Tl2ReCl2Br4 [C2/m] | HLE16 (remark: not the ground state; doubtful) | hole effective mass m_h* harmonically averaged over directions: 2.763 m₀
MgPdO3 [R-3] | HSE06 | hole effective mass m_h* harmonically averaged over directions: 3.003 m₀
Rb3NbSeSTe2 [Cm] | r2SCAN | hole effective mass m_h* harmonically averaged over directions: 1.017 m₀ | G_Hill: 5.39 GPa | VRH-averaged elastic modulus E: 14.27 GPa | alloy formation enthalpy from the Fmm2 parent compounds Rb3NbSe2Te2 and Rb3NbS2Te2: -0.964 meV/atom | Poisson's ratio (Hill): 0.323 | isotropic aggregate V_P: 2.352 km s⁻¹
BaCaAs2 [P-62m] | r2SCAN (remark: doubtful: the gap is so narrow that the bands may be inverted) | hole effective mass m_h* harmonically averaged over directions: 0.658 m₀
VCdI4 [C2/m] | r²SCAN+D3(BJ) | hole effective mass m_h* harmonically averaged over directions: 2.312 m₀ | maximum spin magnetic moment on a single atom: 2.786 μB
Li3TaO4 [I-43m] | HSE06 | hole effective mass m_h* harmonically averaged over directions: 1.977 m₀
Fe4Si3Ge5 [C2] | r2SCAN | hole effective mass m_h* harmonically averaged over directions: 0.250 m₀ | G_Hill: 74.13 GPa | VRH-averaged elastic modulus E: 187.9 GPa | alloy formation enthalpy from the P42/mnm parent compounds FeGe2 and FeSi2: 15.50 meV/atom | Poisson's ratio (Hill): 0.268 | isotropic aggregate V_P: 6.288 km s⁻¹
TlAlPo2 [I4/mcm] | SCAN+rVV10 | hole effective mass m_h* harmonically averaged over directions: 0.493 m₀